DFT results

Q: What does HSE06 on r²SCAN geometries give for an O atom (bonded to 3 In and 1 Zn; 2.98 Å from the defect) at an O vacancy holding two H (charge 0; as two H on metals; the missing O was bonded to 3 In and 1 Zn; nearest metals In at 2.0 Å, In at 2.5 Å, Zn at 2.5 Å, In at 2.7 Å and In at 2.8 Å) in amorphous In-Ga-Zn oxide (In:Ga:Zn = 5:1:3) (remark: such values missed their lab check; a learned potential made the glass; includes a lasting rearrangement of the glass)?
A: The quadrupole coupling C_Q of ¹⁷O is 1.89 MHz.

Q: What does HSE06 on r²SCAN+rVV10 geometries give for non-polar orthorhombic (Pbcn) HfO2 with Ce on 12.5% of the cation sites (stress-free, one quasi-random Hf28Ce4O64 cell) (remark: not checked against measurements)?
A: The highest filled level relative to the polar Pca21 phase's (aligned at the anions) is -0.31 eV and the lowest empty level relative to the polar Pca21 phase's (aligned at the anions) is -0.19 eV.